Calculated properties

## amorphous Ge0.11Sb0.13Se0.76
r²SCAN+rVV10 results
remark: a learned potential made the glass
density: 4.545 g/cm³
Young's modulus of elasticity: 14.7 GPa
mean coordination number: 2.38
avg. bond length: 2.461 Å
per-atom formation energy: -0.0916 eV/atom